First-principles data

* ZrSi2N4 [Pm]: DFT-PBE cell volume per atom 12.4 Å^3/atom
* ordered Hg0.5Zn0.5S [P3m1], -0.5% (10-10) biaxial strain: PBE+D3(BJ) (remark: without LO-TO splitting) highest Γ-point phonon frequency 333 cm⁻¹
* ordered Ta0.4Nb0.6N [P-6m2], -2.25% (0001) biaxial strain: DFT-PBE lowest q = 0 optical phonon frequency ν_opt (minus sign if imaginary) 93.69 cm⁻¹
* PtCu3Al8 [C222], -2% biaxial strain in the (100) plane: PET-OMAD-S (machine-learned potential) cell volume per atom 14.6 Å^3/atom
* InGaSb2 [P3m1], -2% uniaxial strain along [11-20]: DFT-PBEsol (remark: without LO-TO splitting) highest Γ-point phonon frequency 208 cm⁻¹
* cubic CrN: DFT-PBE (remark: not the ground state) magnetic moment per atom 1.28 μB per atom
* CrCuO2F2 [P2_1/m]: PBE+U magnetic moment per atom 0.17 μB per atom
* SiO2 [Pna21], +3% uniaxial strain along [001]: DFT-PBE effective mass of electrons 0.56 m₀ [experiment: SiO2 (amorphous): electron mass 0.5 m_e (film, tunnelling effective mass, thermally grown thin oxide, Fowler-Nordheim tunnelling)]
* barium palladium sulfide BaPdS2 [Imma]: SevenNet-0 (machine-learned potential) cell volume per atom 23.2 Å^3/atom
* tungsten titanium ruthenium oxide W2TiRuO8 [Pm], under biaxial strain of +1.5% in the (001) plane, other dimensions fixed: DFT-r2SCAN density of states within about 0.4 eV of the Fermi energy 0.386 states/eV per atom
* cadmium nickel chloride CdNiCl4 [C2/m], -2.4% strain applied along the [010] axis: rVV10 largest Cl–ligand distance in the first coordination shell 2.672 Å, ⟨ε⊥⟩ 0.687 %
* CdSn2Zn3O6 [Pmm2]: MACE-MPA-0+D3(BJ) (machine-learned potential) lowest q = 0 optical phonon frequency ν_opt (minus sign if imaginary) 41.78 cm⁻¹